Formula; Space group; Case; Functional; Result
tetragonal NiMn; P4/mmm, no. 123; Hg_Ni, on 1 of 18 sublattice sites; DFT-PBEsol; "N(E) within ~0.4 eV of EF 0.856 states/eV per atom; total spin moment per cell 0.000 μB; highest spin magnetic moment among all atomic sites 3.105 μB"
hexagonal ordered Ta0.5Nb0.5N; P-6m2, no. 187; neutral V_Ta, cell size N_atoms = 36; DFT (LDA); N(E) within ~0.4 eV of EF 0.194 states/eV per atom
C14 MgZn2; -; -; DFT-PBEsol; N(E) within ~0.4 eV of EF 0.263 states/eV per atom
Zr4Co7Ge6; Im-3m; Ta substituting for Zr, 1 in 8; revPBE; N(E) within ~0.4 eV of EF 0.577 states/eV per atom